Simulation summary

O8 Pt5 [F-43m]; r2SCAN (remark: doubtful: the gap is so narrow that the bands may be inverted); hole mass (harmonic mean over directions) 3.070 m_e
C14H18Br2At2N2 [P-1], -0.75% strain applied along the [100] axis; r2SCAN; hole mass (harmonic mean over directions) 4.420 m_e
CoC6N6H3 [P-31m]; PBEsol (remark: doubtful); hole mass (harmonic mean over directions) 3.555 m_e
Ag1 Na2 Se4 V1 [I-42m]; PBEsol; hole mass (harmonic mean over directions) 0.588 m_e